DFT results

According to HSE06@PBE, a two-dimensional crystal of SnBiSbTe$_4$ (bilayer, parallel stacking, Te over Sb) has a calculated band gap of 0.78 eV.